When chromium vanadium sulfide (CrV3S8) in P-6m2 is calculated with r2SCAN+rVV10, the electrons per atom (filled shells, Cr 3d) is 5.1, the band centre from the Fermi level (filled shells, Cr 3d) is -2.78 eV, the electrons per atom (filled shells, V 3d) is 3.8, the band centre from the Fermi level (filled shells, V 3d) is -2.82 eV, the electrons per atom (filled shells, S 3p) is 4.4 and the band centre from the Fermi level (filled shells, S 3p) is -3.53 eV.
We ran DFT (r2SCAN) on Sr2MgAu3Ga4 intermetallic in P-4m2 and found that its electrons per atom (filled shells, Au 5d) is 9.6, its band centre from the Fermi level (filled shells, Au 5d) is -5.04 eV, its electrons per atom (filled shells, Ga 4s) is 1.5, its band centre from the Fermi level (filled shells, Ga 4s) is -6.22 eV, its electrons per atom (filled shells, Ga 4p) is 2.7 and its band centre from the Fermi level (filled shells, Ga 4p) is -2.57 eV.
We ran DFT (r2SCAN) on L21 AlNbRu2 and found that its electrons per atom (filled shells, Ru 4d) is 7.4, its band centre from the Fermi level (filled shells, Ru 4d) is -2.88 eV, its electrons per atom (filled shells, Nb 4d) is 3.9, its band centre from the Fermi level (filled shells, Nb 4d) is -3.50 eV, its electrons per atom (filled shells, Al 3p) is 2.1 and its band centre from the Fermi level (filled shells, Al 3p) is -3.70 eV.
We ran r2SCAN+rVV10 on palladium platinum selenide (Pd3PtSe8) in R-3m and found that its electrons per atom (filled shells, Pd 4d) is 8.7, its band centre from the Fermi level (filled shells, Pd 4d) is -4.19 eV, its electrons per atom (filled shells, Pt 5d) is 8.4, its band centre from the Fermi level (filled shells, Pt 5d) is -4.32 eV, its electrons per atom (filled shells, Se 4p) is 4.3 and its band centre from the Fermi level (filled shells, Se 4p) is -3.36 eV.
We ran DFT (r2SCAN) on BaPt2In intermetallic in R-3m and found that its electrons per atom (filled shells, In 5p) is 2.3 and its band centre from the Fermi level (filled shells, In 5p) is -3.16 eV.
We ran DFT (r2SCAN) on ordered Zr0.5Ti1.5Rh in P4mm and found that its electrons per atom (filled shells, Zr 4d) is 3.2, its band centre from the Fermi level (filled shells, Zr 4d) is -1.83 eV, its electrons per atom (filled shells, Ti 3d) is 2.8, its band centre from the Fermi level (filled shells, Ti 3d) is -1.67 eV, its electrons per atom (filled shells, Rh 4d) is 8.3 and its band centre from the Fermi level (filled shells, Rh 4d) is -3.33 eV.
We ran DFT (r2SCAN) on titanium nickel phosphide (Ti3Ni5P4) in Pm and found that its electrons per atom (filled shells, Ti 3d) is 3.1, its band centre from the Fermi level (filled shells, Ti 3d) is -2.68 eV, its electrons per atom (filled shells, Ni 3d) is 8.8, its band centre from the Fermi level (filled shells, Ni 3d) is -2.65 eV, its electrons per atom (filled shells, P 3p) is 3.9 and its band centre from the Fermi level (filled shells, P 3p) is -5.44 eV.
When Y2AgSn3 intermetallic in Fmmm is calculated with DFT (r2SCAN), the electrons per atom (filled shells, Sn 5p) is 2.9 and the band centre from the Fermi level (filled shells, Sn 5p) is -3.16 eV.
We ran DFT (r2SCAN) on Sc8IrSn2 in C2/m and found that its electrons per atom (filled shells, Sn 5p) is 3.5 and its band centre from the Fermi level (filled shells, Sn 5p) is -2.66 eV.
We ran DFT (r2SCAN) on La2SiO4Se in Pbcm and found that its electrons per atom (filled shells, La 5d) is 1.2, its band centre from the valence band top (filled shells, La 5d) is -4.10 eV, its electrons per atom (filled shells, La 4f) is 0.2, its band centre from the valence band top (filled shells, La 4f) is -3.22 eV, its electrons per atom (filled shells, Si 3p) is 0.8 and its band centre from the valence band top (filled shells, Si 3p) is -6.13 eV.
We ran r2SCAN+rVV10 on Pb2AsI in R-3m and found that its electrons per atom (filled shells, Pb 6s) is 1.9, its band centre from the Fermi level (filled shells, Pb 6s) is -8.28 eV, its electrons per atom (filled shells, Pb 6p) is 1.7, its electrons per atom (filled shells, As 4s) is 1.6, its band centre from the Fermi level (filled shells, As 4s) is -10.80 eV and its electrons per atom (filled shells, As 4p) is 3.8.
When ordered Mg0.25Zn0.75Rh in R-3m is calculated with DFT (r2SCAN), the electrons per atom (filled shells, Rh 4d) is 8.7, the band centre from the Fermi level (filled shells, Rh 4d) is -1.87 eV, the electrons per atom (filled shells, Zn 3d) is 10 and the band centre from the Fermi level (filled shells, Zn 3d) is -6.64 eV.
We ran r2SCAN+rVV10 on SbHF6 in C2/m and found that its electrons per atom (filled shells, Sb 5s) is 0.6, its band centre from the valence band top (filled shells, Sb 5s) is -7.23 eV, its electrons per atom (filled shells, Sb 5p) is 0.8, its band centre from the valence band top (filled shells, Sb 5p) is -3.90 eV, its electrons per atom (filled shells, H 1s) is 0.3 and its band centre from the valence band top (filled shells, H 1s) is -7.31 eV.
When Sc2RhGa2 in C2/m is calculated with DFT (r2SCAN), the electrons per atom (filled shells, Ga 4p) is 2.5 and the band centre from the Fermi level (filled shells, Ga 4p) is -2.47 eV.
We ran DFT (r2SCAN) on La5Ni2As in I4/mcm and found that its electrons per atom (filled shells, As 4s) is 1.5, its band centre from the Fermi level (filled shells, As 4s) is -10.79 eV, its electrons per atom (filled shells, As 4p) is 3.8 and its band centre from the Fermi level (filled shells, As 4p) is -2.91 eV.
When Sr2Ag4ZnGa3 intermetallic in P-4m2 is calculated with DFT (r2SCAN), the electrons per atom (filled shells, Ga 4p) is 2.8 and the band centre from the Fermi level (filled shells, Ga 4p) is -2.22 eV.
We ran DFT (r2SCAN) on PdPt14Cu intermetallic in Amm2 and found that its electrons per atom (filled shells, Pd 4d) is 9.3, its band centre from the Fermi level (filled shells, Pd 4d) is -2.85 eV, its electrons per atom (filled shells, Pt 5d) is 8.9, its band centre from the Fermi level (filled shells, Pt 5d) is -3.38 eV, its electrons per atom (filled shells, Cu 3d) is 9.8 and its band centre from the Fermi level (filled shells, Cu 3d) is -2.00 eV.
When Au2In2Sn in Cmcm is calculated with DFT (r2SCAN), the electrons per atom (filled shells, Au 5d) is 9.6, the band centre from the Fermi level (filled shells, Au 5d) is -5.07 eV, the electrons per atom (filled shells, In 5s) is 1.3, the band centre from the Fermi level (filled shells, In 5s) is -5.51 eV, the electrons per atom (filled shells, In 5p) is 2.0 and the band centre from the Fermi level (filled shells, In 5p) is -3.64 eV.
When rubidium uranium tungsten oxide (RbUWO6) in Imma is calculated with r2SCAN+U, the electrons per atom (filled shells, W 5d) is 2.9, the band centre from the valence band top (filled shells, W 5d) is -5.14 eV, the electrons per atom (filled shells, O 2p) is 4.8 and the band centre from the valence band top (filled shells, O 2p) is -3.11 eV.
We ran r2SCAN+U on potassium neptunium tin chloride (K2NpSnCl8) in P2/m and found that its electrons per atom (filled shells, K 3p) is 6.0, its band centre from the valence band top (filled shells, K 3p) is -12.37 eV, its electrons per atom (filled shells, Np 6d) is 2.1, its electrons per atom (filled shells, Np 5f) is 3.8, its band centre from the valence band top (filled shells, Np 5f) is -2.05 eV and its electrons per atom (filled shells, Sn 5s) is 1.9.
We ran r2SCAN+rVV10 on Ba2NbS4 in I4/mmm and found that its electrons per atom (filled shells, Ba 5p) is 6.0, its band centre from the Fermi level (filled shells, Ba 5p) is -13.27 eV, its electrons per atom (filled shells, Nb 4d) is 4.0, its electrons per atom (filled shells, S 3p) is 5.0 and its band centre from the Fermi level (filled shells, S 3p) is -3.19 eV.
When cesium manganese nitride (CsMnN2) in Cmce is calculated with DFT (r2SCAN), the electrons per atom (filled shells, Cs 5p) is 5.9, the band centre from the Fermi level (filled shells, Cs 5p) is -8.97 eV, the electrons per atom (filled shells, Mn 3d) is 5.2, the band centre from the Fermi level (filled shells, Mn 3d) is -3.74 eV, the electrons per atom (filled shells, N 2p) is 4.1 and the band centre from the Fermi level (filled shells, N 2p) is -3.80 eV.
When orthorhombic Sm-123 is calculated with DFT (r2SCAN), the electrons per atom (filled shells, Ba 5p) is 5.9, the band centre from the Fermi level (filled shells, Ba 5p) is -10.87 eV, the electrons per atom (filled shells, Sm 5d) is 1.3, the band centre from the Fermi level (filled shells, Sm 5d) is -3.52 eV, the electrons per atom (filled shells, Cu 3d) is 9.2 and the band centre from the Fermi level (filled shells, Cu 3d) is -2.75 eV.
We ran DFT (r2SCAN) on La6Cu2Au in Immm and found that its electrons per atom (filled shells, La 5d) is 2.3, its band centre from the Fermi level (filled shells, La 5d) is -1.36 eV, its electrons per atom (filled shells, La 4f) is 0.1, its band centre from the Fermi level (filled shells, La 4f) is -1.25 eV, its electrons per atom (filled shells, Cu 3d) is 9.6 and its band centre from the Fermi level (filled shells, Cu 3d) is -3.37 eV.
When Tl2GdP2S7 in C2/m is calculated with r2SCAN+rVV10, the electrons per atom (filled shells, Tl 6s) is 1.9, the band centre from the valence band top (filled shells, Tl 6s) is -3.74 eV, the electrons per atom (filled shells, Tl 6p) is 0.8, the electrons per atom (filled shells, Gd 5d) is 1.7, the electrons per atom (filled shells, Gd 4f) is 7.1 and the band centre from the valence band top (filled shells, Gd 4f) is -4.44 eV.
We ran DFT (r2SCAN) on zirconium manganese antimonide (Zr5MnSb2) in I4/mcm and found that its electrons per atom (filled shells, Sb 5p) is 3.7 and its band centre from the Fermi level (filled shells, Sb 5p) is -3.62 eV.
When BaLaCu2Ge2 in P-3m1 is calculated with DFT (r2SCAN), the electrons per atom (filled shells, Ba 5p) is 6.0, the band centre from the Fermi level (filled shells, Ba 5p) is -13.47 eV, the electrons per atom (filled shells, La 5d) is 2.0, the band centre from the Fermi level (filled shells, La 5d) is -2.28 eV, the electrons per atom (filled shells, La 4f) is 0.2 and the band centre from the Fermi level (filled shells, La 4f) is -1.30 eV.
We ran r2SCAN+rVV10 on C4H8Cl2N8Zn in P-1 and found that its electrons per atom (filled shells, H 1s) is 0.5, its band centre from the valence band top (filled shells, H 1s) is -7.50 eV, its electrons per atom (filled shells, Cl 3p) is 5.7 and its band centre from the valence band top (filled shells, Cl 3p) is -1.24 eV.
We ran r2SCAN+rVV10 on Cs2AgCl2F2 in Cmce and found that its electrons per atom (filled shells, Cs 5p) is 6.0, its band centre from the valence band top (filled shells, Cs 5p) is -6.38 eV, its electrons per atom (filled shells, Ag 4d) is 9.4, its band centre from the valence band top (filled shells, Ag 4d) is -2.98 eV, its electrons per atom (filled shells, Cl 3p) is 5.6 and its band centre from the valence band top (filled shells, Cl 3p) is -1.74 eV.
When Al2ZnAu2CuSc2 in P-4m2 is calculated with DFT (r2SCAN), the electrons per atom (filled shells, Zn 3d) is 9.9, the band centre from the Fermi level (filled shells, Zn 3d) is -7.95 eV, the electrons per atom (filled shells, Al 3p) is 2.9 and the band centre from the Fermi level (filled shells, Al 3p) is -3.48 eV.
We ran r2SCAN+rVV10 on Pt2SbTe2 in P63/mmc and found that its electrons per atom (filled shells, Pt 5d) is 8.9, its band centre from the Fermi level (filled shells, Pt 5d) is -3.96 eV, its electrons per atom (filled shells, Sb 5s) is 1.7, its band centre from the Fermi level (filled shells, Sb 5s) is -10.07 eV, its electrons per atom (filled shells, Sb 5p) is 3.2 and its band centre from the Fermi level (filled shells, Sb 5p) is -4.43 eV.
We ran DFT (r2SCAN) on CaCr2Al9 intermetallic in P6/mmm and found that its electrons per atom (filled shells, Cr 3d) is 5.4, its band centre from the Fermi level (filled shells, Cr 3d) is -1.96 eV, its electrons per atom (filled shells, Al 3p) is 2.2 and its band centre from the Fermi level (filled shells, Al 3p) is -3.80 eV.